Simulation summary

## monoclinic zirconia [P2$_{1}$/c, No. 14], Pd$_{\mathrm{Zr}}$ defect, net spin 1 μB at charge -1 and 0 μB at charge -2, in a metastable form at charge -1
DD-r2SCAN results
remark: the carrier changes its orbital on the way; such barriers missed their lab check, and real ones can be far lower
ΔE$_{b}$ for e⁻ capture (Marcus), initial charge state -1: 1.28 eV

## 4H-silicon carbide [P6$_{3}$mc, No. 186], Be$_{\mathrm{Si}}$-H$_{\mathrm{i}}$ complex, in its lowest form at each charge
HSE results
remark: not checked against measurements
formation energy relative to the unstrained crystal at -1.5% hydrostatic volume strain, defect charge 0: 63 meV
formation energy relative to the unstrained crystal at +1.5% hydrostatic volume strain, defect charge 0: -66 meV
change in defect formation energy at -2% biaxial strain in the (001) plane for charge state 0: -69 meV
change in defect formation energy at +2% biaxial strain in the (001) plane for charge state 0: -14 meV
change in defect formation energy at -1% strain under uniaxial stress along [100] for charge state 0, most favorable orientation: -47 meV
change in defect formation energy at +1% strain under uniaxial stress along [100] for charge state 0, most favorable orientation: -33 meV